First-principles data

crystal & space group & case & theory & remark & result \\
\hline
hexagonal SnPbSeTe & P63mc & - & rVV10 & without LO-TO splitting & highest-frequency Γ mode without LO–TO splitting 175 cm^-1 \\
rhombohedral Mg3ZnS3Te & R3m & keeping the Cd3ZnS3Te lattice & HSE06 & - & min. optical phonon freq. at Γ (imag. as negative) 85.02 cm^-1 \\
triclinic LiMgBO3 & P-1 & - & MACE-MPA-0+D3(BJ) (machine-learned potential) & - & atomic volume 9.6 Å³/atom \\
rhombohedral ScVN2 & R-3m & - & PBEsol & - & stiffness matrix element C13 159.3 GPa; stiffness matrix element C33 522.3 GPa; stiffness matrix element C44 208.2 GPa; Drude plasma energy ħω_p averaged over directions 4.197 eV; in-plane Drude plasma frequency 4.562 eV; c-axis Drude plasma frequency 3.352 eV \\
LaAuCu2 & R3m & - & PBEsol+SOC & - & calculated E_gap 0.00 eV \\
orthorhombic HfRhNiCu & Pmmm & -1.6% (001) biaxial strain & r²SCAN & - & DOS within ~0.2 eV of E_F 0.232 states/eV per atom; Fermi-surface average of v_F 3.292 10⁵ m/s; E_strain 7.057 meV atom⁻¹; mean in-plane stress (negative in compression) -5.276 GPa \\
triclinic BaAlGaO4 & P1 & - & LDA & - & formation energy per atom -2.96 eV per atom \\
tetragonal InGeGaTe3 & I4mm & +2% (100) biaxial strain & LDA & - & atomic volume 26.8 Å³/atom \\
rhombohedral Sn3SbO4F3 & R3 & - & r²SCAN & - & min. optical phonon freq. at Γ (imag. as negative) 57.66 cm^-1; mean clamped-ion dielectric constant 4.052; long-wavelength index of refraction (isotropic average) 2.013; signed birefringence (n_ε − n_ω) 0.159 \\
monoclinic PNO & Cc & +1% (001) biaxial strain & HSE06 & - & length of lattice vector a 6.686 Å; cell length b 6.693 Å; unit-cell parameter c 4.641 Å; volumetric mass density 2.604 g cm⁻³; mean nearest-neighbour distance 1.563 Å; minimum first-shell distance around N 1.549 Å \\
MoAl & P4/nmm & - & r²SCAN+SOC & - & calculated E_gap 0.00 eV \\
tetragonal IrPt2Zn & P4/mmm & - & HSE06 & - & calculated E_gap 0.00 eV \\
orthorhombic La4CuIn3 & Pmm2 & +0.5% [010] uniaxial strain & PET-OMat-S (machine-learned potential) & - & atomic volume 31.1 Å³/atom \\
monoclinic Zn3HgS2Se2 & C2 & - & Stillinger-Weber (force field) & - & Voigt–Reuss–Hill shear modulus 30.71 GPa; Young's modulus (Voigt–Reuss–Hill average) 81.30 GPa; highest Γ-point phonon frequency of the simulation cell 438.6 cm^-1; ΔE_mix vs. I-42d Hg2SSe and I-42d Zn2SSe 9.816 meV atom⁻¹; Poisson's ratio (Voigt–Reuss–Hill average) 0.324; v_L (polycrystal) 4.558 km/s \\
rhombohedral Y2Ir3Zn & R-3m & - & r²SCAN+SOC & - & atomic volume 17.7 Å³/atom \\
orthorhombic WRuCoNi & Pmmm & +2% (001) biaxial strain & HSE06 & - & calculated E_gap 0.00 eV \\